Computed values

KB$_{2}$NbO$_{6}$ in R-3, rhombohedral by N12 (remark: without LO-TO splitting) → maximum zone-center phonon frequency (no LO-TO splitting) 1246 1/cm
Zn5S4Te in R3m, at 4.5 GPa by GW (G₀W₀@r2SCAN) → calculated min. direct gap 1.542 eV
Rb$_{2}$Pd$_{3}$Se$_{4}$ (rubidium palladium selenide) in Fmmm, orthorhombic by r2SCAN+D3(BJ) (remark: doubtful) → ⟨ε$_{∞}$⟩ 7.175, polarization-averaged long-wavelength refractive index 2.679
CuC$_{2}$N$_{2}$S$_{2}$ in C2/m, monoclinic by r2SCAN+rVV10 → mean distance d$_{avg}$ of the 2 nearest atoms from the Cu site 1.863 Å